Computed values

HSE06 at r2SCAN's lattice run on wurtzite gallium nitride, Cd_Ga–Si_Ga, charge 0, C1 symmetry, local vibrational mode: the 3rd highest of 10 found about its light atoms, mainly a stretch of N-Si (remark: the defect has a further local mode, which wasn't calculated; may lie within the host's longitudinal optical band) finished: harm. freq. = 774 cm-1
RPBE//rev-vdW-DF2 run on the reaction H2O* + O* → 2 OH* on Si-terminated HfSi(210) (axes b < c < a) (remark: not checked against measurements) finished: reaction energy with each species adsorbed separately = -0.06 eV
BEEF-vdW on rev-vdW-DF2 geometries run on bare tetragonal SrTiO3(001), SrO-ended, ordered monolayer of the phosphonic acid C12H27O3P (R-PO(OH)2 → RPO3H* + H*, R = dodecyl, H* on a surface anion), 4.95 molecules per nm², 3 per cell (remark: this kind of calculation missed its lab check; such changes were mostly too negative) finished: ΔΦ (vacuum level shift, no band bending) = 1.87 eV
rev-vdW-DF2 run on reaction Co(EtCp)2* → Co(cyclo[C(CHCH3)CHCHCHCH])(EtCp)* + H* on Si-terminated CoSi2(111) precovered with 8.1 H per nm², 1.49 nm² cell (remark: this method missed its lab check on clean surfaces' barriers; the layer has a lower arrangement that the search missed; it binds differently on the clean surface) finished: ΔΔE_TS (covered − clean, each vs. gas phase) = 0.34 eV
DD-r2SCAN run on wurtzite beryllium oxide, V_Be, net spin 2 μB at charge 0 and 1 μB at charge -1 (remark: such barriers missed their lab check, and real ones can be far lower) finished: Marcus activation energy for hole capture by the defect in charge state -1 = 0.41 eV
r2SCAN with HSE06 band edges run on ordered Ga0.75Al0.25P (P-43m), Pt_i, an ordered alloy (remark: a lower state may be missing; spin-orbit coupling matters here, and is left out; less sure for a partly filled d or f shell; a charge may not be stable) finished: double donor level (2+/+) above E_v = 0.02 eV, double donor level (2+/+) below E_c = 2.27 eV
G0W0@ωB97X-D3(BJ)//ωB97X-D3(BJ) run on gaseous Sb(iPr)Cl2, name: dichloro(isopropyl)antimony (remark: not checked against measurements) finished: E_B of occupied level 14 (numbered from the HOMO, degenerate levels grouped) = 22.7 eV, E_B of occupied level 15 (numbered from the HOMO, degenerate levels grouped) = 24.6 eV, E_B of occupied level 16 (numbered from the HOMO, degenerate levels grouped) = 24.9 eV, E_B of occupied level 17 (numbered from the HOMO, degenerate levels grouped) = 25.4 eV
HSE06 on r2SCAN geometries run on amorphous In-Ga-Zn-O (In:Ga:Zn = 1:4:1), O atom (bonded to 1 In, 1 Ga and 1 Zn; 2.82 Å from the defect) at an O vacancy holding one H (charge +1; as H on metal; the missing O was bonded to 1 In and 2 Ga; nearest metals Ga at 2.1 Å, In at 2.5 Å, Ga at 2.6 Å, Ga at 3.2 Å and Ga at 3.4 Å) (remark: such values missed their lab check; a learned potential made the glass) finished: nuclear quadrupole coupling constant C_Q of ¹⁷O = 6.45 MHz